Simulation summary

When P at the (114)[1-10] Σ9 STGB of fcc Ir (solute coverage 0.8 atoms/nm²) is calculated with DFT (r2SCAN) (remark: this method missed its lab check; a lower structure may exist), the min. E_seg, E(most stable segregation site) − E(most stable site in bulk Ir) is -2.23 eV.